Computed values

Q: What does optB88-vdW give for a nanosheet of PtTa2Se6 (platinum tantalum selenide) (space group C2/m) (1 ML)?
A: The mean density of states in a window of roughly ±0.2 eV centred on EF is 0.163 states/eV per atom.

Task: estimate the AM05 result for a (10-10) slab of VMoP2 (vanadium molybdenum phosphide) (space group P-3m1) (10.9-Å-thick slab).
Answer: mean density of states in a window of roughly ±0.2 eV centred on EF 0.649 states/eV per atom

Q: What does DFT-r2SCAN give for a (100) slab of SrMg2SnSi (strontium magnesium tin silicide) (space group I4mm) (6.9-Å-thick slab)?
A: The mean density of states in a window of roughly ±0.2 eV centred on EF is 0.487 states/eV per atom.

Task: estimate the DFT-HSE06 result for the (11-20) surface of MgLaNi2Si2 (space group P-3m1) (6.1 Å film).
Answer: mean density of states in a window of roughly ±0.2 eV centred on EF 0.482 states/eV per atom

Q: What does DFT-r2SCAN give for the (100) surface of Ti2Zn5Si (space group Pbam) (8.2 Å film)?
A: The mean density of states in a window of roughly ±0.2 eV centred on EF is 0.585 states/eV per atom.

Task: estimate the vdW-DF2 result for Ta2NbAsP2 (space group Amm2).
Answer: mean density of states in a window of roughly ±0.2 eV centred on EF 0.178 states/eV per atom

Task: estimate the DFT-HSE06 result for a (110) slab of BaYPt2 intermetallic (space group P4/mmm) (5.0-Å-thick slab) (remark: doubtful).
Answer: mean density of states in a window of roughly ±0.2 eV centred on EF 0.392 states/eV per atom

Task: estimate the SCAN+rVV10 result for the (100) surface of CaIr2GaSi (space group P4/nmm) (8.2 Å film).
Answer: mean density of states in a window of roughly ±0.2 eV centred on EF 0.422 states/eV per atom

Task: estimate the DFT (LDA) result for a (0001) slab of RhPt2Ga2 intermetallic (space group P-3m1) (10.4-Å-thick slab) (remark: doubtful).
Answer: mean density of states in a window of roughly ±0.2 eV centred on EF 0.423 states/eV per atom

Task: estimate the DFT-HSE06 result for a (11-20) slab of InAu2Sb (indium gold antimonide) (space group R-3m) (4.2-Å-thick slab) (remark: doubtful).
Answer: mean density of states in a window of roughly ±0.2 eV centred on EF 0.216 states/eV per atom

Task: estimate the DFT-HSE06 result for a (001) film of NbRhPt3 (about 8 Å thick ({110} on the underlying tetragonal axes), with V for the outermost Nb).
Answer: mean density of states in a window of roughly ±0.2 eV centred on EF 0.568 states/eV per atom

Task: estimate the DFT-PBEsol result for the (101) surface of Mg2TiAu3 (space group P4/mmm) (12.0 Å film).
Answer: mean density of states in a window of roughly ±0.2 eV centred on EF 0.595 states/eV per atom, electron spin polarization in an energy window around EF 11.81 % and maximum local spin moment 0.777 μ_B